DFT results

layered hexagonal (held flat) AlN with Mg on 16.7% of the cation sites and Hf on 16.7% of the cation sites, clamped to the wurtzite phase's (0001) plane at +2% biaxial strain, one quasi-random Al32Mg8Hf8N48 cell; r2SCAN+rVV10 (remark: the same calculation in HSE06 missed its lab check); computed band gap (counting any defect levels): 1.27 eV
defect-pyrochlore polymorph of RbNbO$_{3}$, stress-free, space group Cc; HSE06 on r2SCAN+rVV10 geometries (remark: not checked against measurements; the defect-pyrochlore cell's phonons weren't tested); computed band gap: 4.80 eV
polar orthorhombic (Pca21) Hf$_{0.5}$Zr$_{0.5}$O$_{2}$ with La on 12.5% of the cation sites and W on 6.25% of the cation sites, zero stress, single Hf$_{13}$Zr$_{13}$La$_{4}$W$_{2}$O$_{64}$ SQS, homogeneous polarization switching via the tetragonal phase; HSE06 on r2SCAN+rVV10 geometries; computed band gap (at the transition state): 3.95 eV
Hf$_{0.5}$Zr$_{0.5}$O$_{2}$:Mg (Pca2₁, 6.25% cation-site substitution, 3.12% of O sites vacant for charge balance), 0% biaxial strain relative to the polar phase's (111) plane, lowest-energy orientation for this phase, one Hf$_{15}$Zr$_{15}$Mg$_{2}$O$_{62}$ SQS cell; DFT-LDA (remark: not checked against measurements); computed band gap (counting any defect levels): 3.79 eV
wurtzite ZnS with Mg on 50% of the cation sites, stress-free, one quasi-random Zn24Mg24S48 cell; HSE06 on r2SCAN+rVV10 geometries (remark: this method missed its lab check); computed band gap (counting any defect levels): 3.96 eV
layered hexagonal AlN co-doped with 16.7 cat% Ga and 16.7 cat% Y, held flat, zero stress, one Al$_{32}$Ga$_{8}$Y$_{8}$N$_{48}$ special quasirandom structure (SQS); DFT-LDA (remark: the same calculation in HSE06 missed its lab check); computed band gap (counting any defect levels): 2.20 eV
layered hexagonal AlN co-doped with 16.7 cat% Zn and 16.7 cat% Hf, held flat, epitaxial constraint: wurtzite-phase (0001), biaxial strain -3%, single quasirandom configuration, Al$_{32}$Zn$_{8}$Hf$_{8}$N$_{48}$; HSE06 on r2SCAN+rVV10 geometries (remark: this method missed its lab check); computed band gap (counting any defect levels): 3.20 eV
sphalerite-structure Zn$_{0.67}$Mg$_{0.33}$O:Ca (8.33 at.% of cations), zero stress, one Zn$_{28}$Mg$_{16}$Ca$_{4}$O$_{48}$ special quasirandom structure (SQS); HSE06 on r2SCAN+rVV10 geometries (remark: this method missed its lab check); computed band gap (counting any defect levels): 3.39 eV
single-layer SiS with the SnS-type structure, polar input structure, geometry optimized; r2SCAN meta-GGA (remark: not checked against measurements; another form is lower than the polar one); computed band gap: 1.64 eV
magnesium and niobium co-doped tetragonal-phase ZrO$_{2}$ (P42/nmc), at 3.12% and 6.25% of cation sites, respectively, zero stress, one Zr$_{29}$Nb$_{2}$MgO$_{64}$ special quasirandom structure (SQS); HSE06 on r2SCAN+rVV10 geometries (remark: not checked against measurements); computed band gap (counting any defect levels): 4.97 eV
tetragonal (P42/nmc) ZrO2 with Ga on 12.5% of the cation sites and compensating vacancies on 3.12% of the O sites, clamped to the polar phase's (111) plane at 0% biaxial strain, in its own lowest orientation, one quasi-random Zr28Ga4O62 cell; r2SCAN+rVV10 (remark: not checked against measurements; the tetragonal cell is distorted, and is tetragonal only on average); computed band gap (counting any defect levels): 4.26 eV
Hf$_{0.5}$Zr$_{0.5}$O$_{2}$:Sr (Pca2₁, 3.12% cation-site substitution, 1.56% of O sites vacant for charge balance), Zr$_{16}$Hf$_{15}$SrO$_{63}$ SQS (one configuration), (111) film strained biaxially by -2%, collective polarization reversal, anions crossing the cation planes, Pbcm-mediated; HSE06 on r2SCAN+rVV10 geometries; computed band gap (at the transition state): 5.01 eV
zinc blende AlN with Li on 12.5% of the cation sites and V on 12.5% of the cation sites, stress-free, one quasi-random Al36Li6V6N48 cell; HSE06 on r2SCAN+rVV10 geometries (remark: this method missed its lab check); computed band gap (counting any defect levels): 0.93 eV
magnesium- and zirconium-codoped wurtzite AlN, with 16.7% and 16.7% of cation sites occupied, respectively, (0001)-oriented film at 0% biaxial strain, single Al$_{32}$Mg$_{8}$Zr$_{8}$N$_{48}$ special quasirandom structure, lowest unconstrained polarization-switching path found for 48 formula units; HSE06 on r2SCAN+rVV10 geometries; computed band gap (at the transition state): 2.95 eV
a bilayer of SnSSe (Se-Sn-S from the bottom) on ZrS2 in AbC BcA stacking, sites lettered from the bottom, anions in capitals, strained to a common lattice; optB86b-vdW (remark: not checked against measurements); computed band gap: 0.48 eV
(Ca, Sn)-codoped AlN in the rocksalt structure (16.7% and 16.7% of cation sites, respectively), zero stress, one Al$_{32}$Ca$_{8}$Sn$_{8}$N$_{48}$ special quasirandom structure (SQS); HSE06 on r2SCAN+rVV10 geometries (remark: this method missed its lab check); computed band gap (counting any defect levels): 3.05 eV
HfO$_{2}$:Sr,Nb (3.12 and 6.25 cat%, respectively) in the monoclinic P21/c phase, zero stress, one Hf$_{29}$Nb$_{2}$SrO$_{64}$ special quasirandom structure (SQS); HSE06 on r2SCAN+rVV10 geometries (remark: not checked against measurements); computed band gap (counting any defect levels): 4.57 eV
magnesium-doped monoclinic HfO$_{2}$, S.G. P21/c, 3.12% cation-site doping, O-site vacancies 1.56% compensating and 3.12% uncompensated, zero stress, one Hf$_{31}$MgO$_{61}$ special quasirandom structure (SQS); HSE06 hybrid DFT (remark: not checked against measurements); computed band gap (counting any defect levels): 1.81 eV
polar orthorhombic (Pca21) ZrO2 with Ce on 12.5% of the cation sites, clamped to the polar phase's (001) plane at +2% biaxial strain, in its own lowest orientation, one quasi-random Zr28Ce4O64 cell; DFT-LDA (remark: not checked against measurements); computed band gap (counting any defect levels): 2.01 eV
B3-type Al$_{0.75}$Sc$_{0.25}$N with cation-site occupancies of 4.17% Mg and 4.17% Zr, zero stress, one Al$_{32}$Sc$_{12}$Zr$_{2}$Mg$_{2}$N$_{48}$ special quasirandom structure (SQS); GGA-PBEsol (remark: the same calculation in HSE06 missed its lab check); computed band gap (counting any defect levels): 2.52 eV
16-formula-unit wurtzite CaO supercell with 2 Be_Ca, one special quasirandom structure, stress-free, space group P$\bar{1}$; HSE06 on r2SCAN+rVV10 geometries (remark: not checked against measurements; the wurtzite cell's phonons weren't tested); computed band gap: 4.73 eV
bilayer of BiTeBr (Te-Bi-Br from the bottom) in AbC AbC stacking, site letters run upward through the stack, cations lowercase and anions uppercase; optB86b-vdW (remark: not checked against measurements); computed band gap: 0.99 eV
bilayer of H-WSeTe (Te-W-Se from the bottom) on H-WSeTe (Se-W-Te from the bottom) in AbA BaB stacking, site letters run upward through the stack, cations lowercase and anions uppercase; HSE06 on r2SCAN+rVV10 geometries (remark: not checked against measurements); computed band gap: 1.63 eV
ZrO$_{2}$:Ca (Pca2₁, 6.25% cation-site substitution, 3.12% of O sites vacant for charge balance), Zr$_{30}$Ca$_{2}$O$_{62}$ SQS (one configuration), (001) film strained biaxially by 0%, collective polarization reversal, anions crossing the cation planes, Pbcm-mediated; HSE06 on r2SCAN+rVV10 geometries (remark: the polar phase is strongly distorted); computed band gap (at the transition state): 4.77 eV
Ti-doped polar orthorhombic Hf$_{0.5}$Zr$_{0.5}$O$_{2}$ (Pca2₁) with Ti on 12.5% of cation sites, (111) film, in-plane biaxial strain -2%, a single quasi-random Hf$_{14}$Zr$_{14}$Ti$_{4}$O$_{64}$ configuration; HSE06 on r2SCAN+rVV10 geometries (remark: not checked against measurements); computed band gap (counting any defect levels): 4.71 eV
B3-type Al$_{0.75}$Sc$_{0.25}$N with cation-site occupancies of 8.33% Zn and 8.33% Ti, zero stress, one Al$_{28}$Sc$_{12}$Ti$_{4}$Zn$_{4}$N$_{48}$ special quasirandom structure (SQS); HSE06 on r2SCAN+rVV10 geometries (remark: this method missed its lab check); computed band gap (counting any defect levels): 2.92 eV
wurtzite Zn$_{0.67}$Mg$_{0.33}$O with 4.17% Li on the cation sublattice compensated by V_O on 2.08% of O sites, unstressed, one Zn$_{30}$Mg$_{16}$Li$_{2}$O$_{47}$ SQS, +P to −P along the lowest unconstrained path located, 48 f.u. switched; HSE06 on r2SCAN+rVV10 geometries; computed band gap (at the transition state): 3.23 eV
rocksalt MgO with 2 substitutional Al_Mg and 1 V_Mg per 16 f.u., energetically most favorable arrangement found, stress-free cell (I4/mmm); DD-PBE0 on r2SCAN+rVV10 geometries (remark: not checked against measurements); computed band gap: 8.22 eV
orthorhombic antipolar ZrO$_{2}$ (space group No. 61, Pbca) containing lanthanum on 6.25% of its cation sites and charge-balancing oxygen vacancies on 1.56% of its O sites, -1% biaxial strain relative to the polar phase's (001) plane, lowest-energy orientation for this phase, one Zr$_{30}$La$_{2}$O$_{63}$ SQS cell; HSE06 on r2SCAN+rVV10 geometries (remark: not checked against measurements); computed band gap (counting any defect levels): 5.02 eV
antipolar orthorhombic Pbca Hf$_{0.5}$Zr$_{0.5}$O$_{2}$ with a cerium cation fraction of 12.5%, -2% biaxial strain relative to the polar phase's (001) plane, lowest-energy orientation for this phase, one Hf$_{14}$Zr$_{14}$Ce$_{4}$O$_{64}$ SQS cell; HSE06 on r2SCAN+rVV10 geometries (remark: not checked against measurements); computed band gap (counting any defect levels): 4.01 eV
magnesium- and germanium-codoped wurtzite AlN, with 25% and 25% of cation sites occupied, respectively, stress-free, one Al$_{24}$Mg$_{12}$Ge$_{12}$N$_{48}$ SQS, homogeneous ferroelectric reversal along the path through the layered-hexagonal nonpolar reference; HSE06 on r2SCAN+rVV10 geometries; computed band gap (at the transition state): 2.27 eV
orthorhombic antipolar ZrO$_{2}$ (space group No. 61, Pbca) containing erbium on 6.25% of its cation sites and charge-balancing oxygen vacancies on 1.56% of its O sites, 0% biaxial strain relative to the polar phase's (111) plane, lowest-energy orientation for this phase, one Zr$_{30}$Er$_{2}$O$_{63}$ SQS cell; HSE06 on r2SCAN+rVV10 geometries (remark: not checked against measurements; 4f levels left out); computed band gap (counting any defect levels): 4.94 eV